Simulation summary

Compound & Symmetry & System & Method & Upper cut-off frequency enclosing 50% of the integrated spectral thermal conductivity κ(ω) for 100 nm grains [cm⁻¹] & Upper cut-off frequency enclosing 90% of the integrated spectral thermal conductivity κ(ω) for 100 nm grains [cm⁻¹] \\
\hline
MgAgAs-type ErPtSb & - & at a temperature of 300 K & DFT-r2SCAN & 71 & 134 \\
MgPtF6 & R-3 & at a temperature of 300 K & DFT-r2SCAN & 70 & 224 \\
CaV(BO3)2 & P-1 & at a temperature of 300 K & r2SCAN+U & 120 & 279 \\
Ga2AlSb3 & I-4m2 & at a temperature of 300 K & r2SCAN+rVV10 & 60 & 115 \\
ordered Ba0.5Ca0.5TiO3 & Amm2 & at a temperature of 600 K & DFT-r2SCAN & 91 & 398 \\
MgV4O9 & P4/n & at 300 K & r2SCAN+U & 252 & 621 \\
NiMn2O8 & P-3 & at 300 K & r2SCAN+U+rVV10 & 63 & 188 \\
Cd2Sn2SbAs3 & C2 & at 600 K & r2SCAN+rVV10 & 36 & 101 \\
Ba2Sn3O8 & C2/m & at a temperature of 600 K & DFT-r2SCAN & 59 & 204 \\
Ba3CoRu2O9 & P-3m1 & at 600 K & r2SCAN+U & 80 & 242 \\
TlPd3O4 & Fm-3m & at a temperature of 300 K & DFT-r2SCAN & 123 & 394 \\
Cu4MnSi2S7 & C2 & at a temperature of 600 K & DFT-r2SCAN & 41 & 63 \\